DFT results

- I3PbRb (I4/mcm): r2SCAN volume 48 Å³/atom
- AlGe2NiSr (I4mm): HSE06 volume 19 Å³/atom